{"compound": "SiO₂(101) (α-cristobalite, 4.9 single silanols/nm²)", "system": "reaction O-InMe2* + NH2 → O-InMe(CH2)* + NH3 (hydrogen abstraction by a radical; following O-H* + InMe3 → O-InMe2* + CH4; the grafted In is bonded to one O and one OH of the surface), 1.63 nm² cell", "method": "transition-state theory on rev-vdW-DF2//r2SCAN+rVV10", "remark": "not checked against measurements; depends by tenths of an eV on whether the radical is hydrogen-bonded; depends on whether the radical takes a hydrogen bond", "log10 of the pseudo-first-order rate constant (s⁻¹) for reaction of a free site with the gas at 1 Torr and 100 °C": 3.1, "log10 of the pseudo-first-order rate constant (s⁻¹) for reaction of a free site with the gas at 1 Torr and 200 °C": 3.1, "log10 of the pseudo-first-order rate constant (s⁻¹) for reaction of a free site with the gas at 1 Torr and 300 °C": 3.2, "log10 of the pseudo-first-order rate constant (s⁻¹) for reaction of a free site with the gas at 1 Torr and 400 °C": 3.2, "log_10 k(100 °C) for barrier crossing by the adsorbed reactant (k in s⁻¹)": 10.1, "log_10 k(200 °C) for barrier crossing by the adsorbed reactant (k in s⁻¹)": 10.5}
{"compound": "clean Si(001)-(2×1) surface", "system": "reaction H2O(g) → OH* + H* (dissociative adsorption) at neighbouring atoms of two dimers in one row (bare Si and bare Si), 2.36 nm² cell", "method": "transition-state theory on RPBE//r2SCAN+rVV10", "remark": "r2SCAN+rVV10 missed its lab check on barriers; the path was followed in a higher electronic state", "log10 of the gas-surface reaction rate in s⁻¹ per free site at a reactant gas pressure of 1 Torr and 600 °C": 2.8, "log10 of the gas-surface reaction rate in s⁻¹ per free site at a reactant gas pressure of 1 Torr and 800 °C": 2.7, "log10 of the gas-surface reaction rate in s⁻¹ per free site at a reactant gas pressure of 1 Torr and 1000 °C": 2.7, "base-10 logarithm of the rate constant (s⁻¹) at 400 °C, with the adsorbed state as the initial state": 10.9, "base-10 logarithm of the rate constant (s⁻¹) at 600 °C, with the adsorbed state as the initial state": 11.2, "base-10 logarithm of the rate constant (s⁻¹) at 800 °C, with the adsorbed state as the initial state": 11.5}
{"compound": "Si(001)-(2×1):H surface, apart from the reacting sites", "system": "reaction GeCl4(g) → GeCl3* + Cl* (dissociative adsorption) at neighbouring atoms of two dimers in one row (bare Ge and bare Ge), 2.36 nm² cell", "method": "transition-state theory on RPBE//r2SCAN+rVV10", "remark": "r2SCAN+rVV10 missed its lab check on barriers; a lower path may exist", "log10 of the gas-surface reaction rate in s⁻¹ per free site at a reactant gas pressure of 1 Torr and 400 °C": -3.4, "log10 of the gas-surface reaction rate in s⁻¹ per free site at a reactant gas pressure of 1 Torr and 600 °C": -2.1, "log10 of the gas-surface reaction rate in s⁻¹ per free site at a reactant gas pressure of 1 Torr and 800 °C": -1.3, "log10 of the gas-surface reaction rate in s⁻¹ per free site at a reactant gas pressure of 1 Torr and 1000 °C": -0.7}
{"compound": "clean monoclinic HfO₂(1̄11) surface", "system": "etch step CF4(g) → CF3 (on 1 O) + F (on 1 Hf) (CF4 breaking its C-F bond), 1.31 nm² cell", "method": "transition-state theory on ωB97M-V//r2SCAN+rVV10", "remark": "not checked against measurements", "log10 of the rate of passing over the activation barrier in s⁻¹ per available site, gas reactant at 1 Torr, 25 °C": -29.6, "log10 of the rate of passing over the activation barrier in s⁻¹ per available site, gas reactant at 1 Torr, 250 °C": -16.0, "log10 of the rate of passing over the activation barrier in s⁻¹ per available site, gas reactant at 1 Torr, 600 °C": -8.5, "base-10 logarithm of the forward rate constant in s⁻¹ at 25 °C, with the adsorbed state as the initial state": -25.5, "base-10 logarithm of the forward rate constant in s⁻¹ at 250 °C, with the adsorbed state as the initial state": -9.2, "base-10 logarithm of the forward rate constant in s⁻¹ at 600 °C, with the adsorbed state as the initial state": -0.6}
{"compound": "Ge(100)-(2×1), with one H on each dimer atom", "system": "etch step (*Ge)2(*GeH)GeH + H2(g) → (*Ge)2GeH2 + *GeH2 (H2 breaking the Ge-Ge dimer bond), 1.28 nm² cell", "method": "transition-state theory on rev-vdW-DF2//r2SCAN+rVV10", "remark": "r2SCAN+rVV10 missed its lab check on barriers", "log₁₀[r(1 Torr, 25 °C)/s⁻¹] for reaction from the gas phase (r per free site)": -25.3, "log₁₀[r(1 Torr, 250 °C)/s⁻¹] for reaction from the gas phase (r per free site)": -12.0, "log₁₀[r(1 Torr, 600 °C)/s⁻¹] for reaction from the gas phase (r per free site)": -4.8}